At the Quantum ESPRESSO (PBE, charged gate) level, Br|Ge4Si2|Br at −3% strain with 20×10¹² electrons per cm² shows a Stark-effect gap shift ΔE<sub>g</sub> of 81 meV and a capacitance-equivalent thickness t<sub>CET</sub> of 1.43 nm.
According to r2SCAN+rVV10, Cs8S11 [Pm] has an E<sub>form</sub> of -1.02 eV per atom.
According to PBE, L12 Pd<sub>3</sub>Pb has a crystal density of 12.58 g/cm3, an energy relative to competing phases of -71 meV per atom, a cohesion energy of 3.80 eV per atom and a N(E<sub>F</sub>) of 0.20 per eV per atom. Experimentally, it has a density of 13.32 g/cm³ (zvyagintsevite).
At the HSE06 level, Co(CN)3 [Fm-3m] shows a theoretical VBM–CBM gap of 5.28 eV.